Formula	Symmetry	Case	expt.	Functional	Remark	Mean electron effective mass [m_e]
Cs2HfBr5I	I4mm	-1% biaxial strain in the (110) plane	-	HLE17	doubtful	2.55
SiC	P3m1	-2% uniaxial strain along [1-100]	unstrained SiC (phase not stated): electron mass 0.6 m_e	GFN1-xTB (tight binding)	-	0.62
ZnMnO3	Cmcm	-	-	r²SCAN	doubtful	1.28
Cd5S3Se2	Cm	-	-	GGA-PBEsol	-	0.08
ZnSnO2	Imma	-	-	r2SCAN+D3(BJ)	-	0.26
BeMg2Te3	Cmc21	-	-	mBJ	-	0.47
CaIn2Te4	I422	-4.5% biaxial strain in the (001) plane	-	LDA	-	0.30
beryllium telluride (BeTe)	P-3m1	-	-	GLLB-SC	doubtful	0.37
AgSbS16F6	C2/c	at 0.5 GPa	-	r2SCAN+D3(BJ)	doubtful: two programs disagree under rVV10	1.94
C14H4S12	P21	-	-	rVV10	-	3.76
AlGaTe2	Cm	-	-	LDA	doubtful	0.27
K3Rb2AuO2Te	P-4m2	-	-	r2SCAN+D3(BJ)-ATM	-	0.93
indium orthotantalate (InTaO4)	Cmcm	-2.4% biaxial strain in the (001) plane	-	TPSS	-	0.57
Cd3HgTe4	Fmm2	+1.5% uniaxial strain along [110], other dimensions held	-	HSE	-	0.07
NiAs-type magnesium telluride	-	-1% uniaxial strain along [1-100]	-	r²SCAN	-	0.29
Rb2KYF6	Fm-3m	-	-	BEEF-vdW	-	0.55
wurtzite cadmium(II) telluride	P63mc	+3% shear strain between [0001] and [11-20]	unstrained CdTe (F-43m): electron mass 0.11 m_e (298 K)	GGA-PBEsol	-	0.06
As3AuO6	C2/m	at 2 GPa	-	r²SCAN	-	0.89
ZnTa2O6	P42/mnm	-	-	r²SCAN	doubtful	1.44
Al4SeS3	Cm	-	-	r2SCAN+D3(BJ)	doubtful	0.45
Ge3Cl8	F-43c	at 6 GPa	-	PBEsol+D3(BJ)	-	1.72
Pb3Zn5S8	P3m1	-	-	r²SCAN	doubtful: the gap is so narrow that the bands may be inverted	1.81
B2Al4As5P	P3m1	-	-	optB88-vdW	-	0.13
Sr4Sn3O10	I4/mmm	+2.4% biaxial strain in the (100) plane, other dimensions held	-	r²SCAN	-	0.30